Simulation summary

Formula & System & Method & Remark & Minimax barrier for long-range diffusion starting at the lowest-energy site, charge state +1 [eV] \\
\hline
interstitial H in a non-crystalline In-Ga-Zn mixed oxide (In:Ga:Zn = 1:3:2 by moles of metal) & realization no. 5 of the 168-atom cell & r²SCAN & a learned potential made the glass; the activation energy is too high, to judge by measurements & 1.48 \\
interstitial H in amorphous InGaZnO4 of low density (4.75 g/cm³) & 168-atom sample no. 4 & HSE06 (relaxed in HSE06) & a learned potential made the glass; the activation energy is too high, to judge by measurements & 1.53 \\